Simulation summary

| crystal | symmetry | theory | result |
|---|---|---|---|
| In3Y4BN8 | P3m1 | PET-OMAD-S (machine-learned potential) | lowest optical phonon at the zone centre (negative if imaginary) -358.8 cm⁻¹ |
| FeSbO$_4$ (iron antimonate) | C2, #5 | PET-OMat-S (machine-learned potential) | shear modulus (Hill average) 11.33 GPa; Young's modulus (Hill average) 27.50 GPa; highest zone-centre vibration of the computed cell 838.5 cm⁻¹; Poisson's ratio (Hill average) 0.214; longitudinal speed of sound in a polycrystal 3.186 km/s; transverse speed of sound in a polycrystal 1.922 km/s |